DFT results

[r2SCAN] AgTi15N8 (Cm), no spin: density = 5.22 g/cm³, cohesive energy = 5.93 eV/atom, states at Fermi level = 0.50 per eV per atom
[r²SCAN+rVV10] BeCdSn2P4 (I-4): density = 4.49 g/cm³, energy above competing phases = 23 meV/atom, cohesive energy = 3.49 eV/atom
[r2SCAN] open-framework elemental silicon (Si24): density = 2.15 g/cm³, energy above competing phases = 111 meV/atom, cohesive energy = 4.56 eV/atom; vs expt.: density = 2.163 g/cm³ (Si24); Si (Fd-3m): cohesive energy = 456 kJ/mol (heat of atomization)
[rev-vdW-DF2] RbInTe (Cmcm): density = 4.59 g/cm³, energy above competing phases = 12 meV/atom, states at Fermi level = 0.08 per eV per atom
[r²SCAN+U] CuNiMnO4 (Imma): density = 5.63 g/cm³, energy above competing phases = 50 meV/atom
[r²SCAN+rVV10] Ti6AuZn (Pm-3): density = 7.07 g/cm³, energy above competing phases = 10 meV/atom, cohesive energy = 4.63 eV/atom, states at Fermi level = 1.07 per eV per atom
[r2SCAN] Ho4RhGa12 (Im-3m): density = 8.61 g/cm³, energy above competing phases = 0 meV/atom, states at Fermi level = 0.27 per eV per atom
[r2SCAN] Hf6Ir7Al16 (Fm-3m): density = 10.33 g/cm³, energy above competing phases = 0 meV/atom, cohesive energy = 5.92 eV/atom, states at Fermi level = 0.52 per eV per atom